Simulation summary

At the DFT-LDA level, a bilayer of ZrSSe (S-Zr-Se from the bottom) sliding from AbC AcB to AbC BaC stacking (stacking order: bottom → top, anions: uppercase) (remark: not checked against measurements) shows a lattice constant (fixed at the lone layer's) of 3.657 Å, a change in the electrostatic potential step (vacuum above minus below) of -160.2 mV, a switchable 2D polarization (half the magnitude of the change in the vertical dipole per area) of 0.709 pC/m, a sliding barrier (out of AbC BaC stacking) of 13.97 meV per unit cell, a sliding barrier per area (out of AbC BaC stacking) of 1.206 meV/Å² and a sliding barrier (out of AbC AcB stacking) of 8.73 meV per unit cell. According to rev-vdW-DF2, a parallel bilayer of boron phosphide sliding from Ab Bc to Ab Ca stacking (sites lettered from the bottom, anions in capitals) (remark: not checked against measurements) has a lattice constant (fixed at the lone layer's) of 3.210 Å, a change in the electrostatic potential step (vacuum above minus below) of -309.4 mV, a switchable 2D polarization (half the magnitude of the change in the vertical dipole per area) of 1.370 pC/m, a peak interlayer shear stress of 318 MPa, a 2D elastic constant C11 of one layer of 146.0 N/m and a 2D elastic constant C12 of one layer of 39.1 N/m. According to r2SCAN+rVV10, a SnSSe (S-Sn-Se from the bottom) on HfSe2 bilayer as its top layer slides from the AbC AcB into the AbC BaC stacking (bottom-up stacking notation, uppercase anions, strained into a commensurate 1×1 cell) (remark: not checked against measurements) has a lattice constant of 3.742 Å, a biaxial strain of the HfSe2 layer of -0.16 %, a biaxial strain of the SnSSe (S-Sn-Se from the bottom) layer of 0.16 %, a magnitude of the electrostatic potential step across a lone SnSSe layer on this lattice of 0.302 V, a change in the electrostatic potential step (vacuum above minus below) of -96.9 mV and a switchable 2D polarization (half the magnitude of the change in the vertical dipole per area) of 0.429 pC/m. According to DFT-LDA, a bilayer of GaSe-type Ga2SeTe (Te-Ga-Ga-Se from the bottom) on GaSe-type Ga2SeTe (Se-Ga-Ga-Te from the bottom) sliding from AbbA BaaB to AbbA CbbC stacking (sites lettered from the bottom, anions in capitals) (remark: not checked against measurements) has a lattice constant (fixed at the lone layer's) of 3.865 Å, a sliding barrier (out of AbbA BaaB stacking) of 26.19 meV per unit cell, a sliding barrier per area (out of AbbA BaaB stacking) of 2.024 meV/Å², a sliding barrier (out of AbbA CbbC stacking) of 11.83 meV per unit cell and a peak interlayer shear stress (out of AbbA BaaB stacking) of 401 MPa. At the rev-vdW-DF2 level, a 5-layer stack of H-MoTe2 in AbA CaC AbA BcB CaC stacking (sites lettered from the bottom, anions in capitals) (remark: not checked against measurements) shows a lattice constant (fixed at the lone layer's) of 3.523 Å, an electrostatic potential step (vacuum above minus below) of -117.5 mV and an out-of-plane 2D polarization (positive upward) of -1.04 pC/m. At the rev-vdW-DF2 level, a bilayer of MoSSe (S-Mo-Se from the bottom) on MoSSe (Se-Mo-S from the bottom) sliding from AbA BcB to AbA CaC stacking (under a vertical pressure of 4 GPa, sites lettered from the bottom, anions in capitals) (remark: not checked against measurements) shows a lattice constant (fixed at the lone layer's) of 3.228 Å, a change in the electrostatic potential step (vacuum above minus below) of 253.5 mV, a switchable 2D polarization (half the magnitude of the change in the vertical dipole per area) of 1.122 pC/m, a 2D elastic constant C11 of one layer of 126.2 N/m and a 2D elastic constant C12 of one layer of 28.2 N/m. According to DFT-LDA, a parallel bilayer of CdCl2 on HfSe2 sliding from AbC AbC to AbC BcA stacking (sites lettered from the bottom, anions in capitals, strained to a common lattice) (remark: not checked against measurements) has a lattice constant of 3.698 Å, a change in the electrostatic potential step (vacuum above minus below) of -60.0 mV, a switchable 2D polarization (half the magnitude of the change in the vertical dipole per area) of 0.266 pC/m, a sliding barrier (out of AbC AbC stacking) of 18.45 meV per unit cell, a sliding barrier per area (out of AbC AbC stacking) of 1.558 meV/Å² and a sliding barrier (out of AbC BcA stacking) of 6.40 meV per unit cell. According to r2SCAN+rVV10, a parallel bilayer of GaSe sliding from AbbA BccB to AbbA CaaC stacking (at +4% biaxial strain, sites lettered from the bottom, anions in capitals) (remark: not checked against measurements) has a lattice constant (fixed at the lone layer's with this strain) of 3.901 Å, a change in the electrostatic potential step (vacuum above minus below) of 18.3 mV, a switchable 2D polarization (half the magnitude of the change in the vertical dipole per area) of 0.081 pC/m, an interlayer binding energy of 14.54 meV/Å², a sliding barrier of 17.70 meV per unit cell and a sliding barrier per area of 1.343 meV/Å². At the DFT-LDA level, an antiparallel bilayer of Bi2Te3 sliding from AbCaB CbAcB to AbCaB AcBaC stacking (stacking order: bottom → top, anions: uppercase) (remark: not checked against measurements) shows a lattice constant (fixed at the lone layer's) of 4.310 Å, a change in the electrostatic potential step (vacuum above minus below) of -141.0 mV, a switchable 2D polarization (half the magnitude of the change in the vertical dipole per area) of 0.624 pC/m, a sliding barrier of 43.90 meV per unit cell, a sliding barrier per area of 2.729 meV/Å² and a peak interlayer shear stress of 568 MPa. According to rev-vdW-DF2, a bilayer of α-In2Se3-type In2Te3 (fourfold side down) sliding from AbBcA BaAcB to AbBcA CbBaC stacking (sites lettered from the bottom, anions in capitals) (remark: not checked against measurements; a layer's own planes slip at some shifts, so it may keep its form only by symmetry) has a lattice constant (fixed at the lone layer's) of 4.347 Å. At the r2SCAN+rVV10 level, a parallel bilayer of Bi2Se3 sliding from AbCaB CaBcA to AbCaB AbCaB stacking (stacking order: bottom → top, anions: uppercase) shows a lattice constant (fixed at the lone layer's) of 4.127 Å. At the DFT-LDA level, a bilayer of α-In2Se3-type In2S3 (fourfold side up) on α-In2Se3-type In2S3 (fourfold side down) sliding from AbBcA BaCcB to AbBcA CbAaC stacking (under a vertical pressure of 8 GPa, sites lettered from the bottom, anions in capitals) (remark: not checked against measurements; a layer's own planes slip at some shifts, so it may keep its form only by symmetry) shows a lattice constant (fixed at the lone layer's) of 3.824 Å, a change in the electrostatic potential step (vacuum above minus below) of -90.3 mV and a switchable 2D polarization (half the magnitude of the change in the vertical dipole per area) of 0.400 pC/m. At the DFT-LDA level, a 5-layer stack of InSe in AbbA BccB AbbA BccB CaaC stacking (sites lettered from the bottom, anions in capitals) (remark: not checked against measurements) shows a lattice constant (fixed at the lone layer's) of 3.951 Å, an electrostatic potential step (vacuum above minus below) of -21.9 mV and an out-of-plane 2D polarization (positive upward) of -0.194 pC/m. According to rev-vdW-DF2, a bilayer of MoSiGeN4 (N-Si-N-Mo-N-Ge-N from the bottom) sliding from AbBcBbA BaAcAaB to AbBcBbA CbBaBbC stacking (stacking order: bottom → top, anions: uppercase) (remark: not checked against measurements) has a lattice constant (fixed at the lone layer's) of 2.955 Å, a change in the electrostatic potential step (vacuum above minus below) of 93.6 mV, a switchable 2D polarization (half the magnitude of the change in the vertical dipole per area) of 0.415 pC/m and a peak interlayer shear stress (out of AbBcBbA BaAcAaB stacking) of 1088 MPa. According to r2SCAN+rVV10, antiparallel CdI2-type PbBr2 bilayer, sliding path from AbC AcB stacking to AbC BaC stacking (stacking order: bottom → top, anions: uppercase) has a lattice constant (fixed at the lone layer's) of 4.375 Å. According to DFT-LDA, a bilayer of PtSSe (Se-Pt-S from the bottom) on GaS sliding from AbbA BcA to AbbA CaB stacking (sites lettered from the bottom, anions in capitals, strained to a common lattice) (remark: not checked against measurements) has a lattice constant of 3.562 Å, a change in the electrostatic potential step (vacuum above minus below) of 122.7 mV, a switchable 2D polarization (half the magnitude of the change in the vertical dipole per area) of 0.543 pC/m, a sliding barrier (out of AbbA CaB stacking) of 21.40 meV per unit cell, a sliding barrier per area (out of AbbA CaB stacking) of 1.947 meV/Å² and a sliding barrier (out of AbbA BcA stacking) of 12.14 meV per unit cell.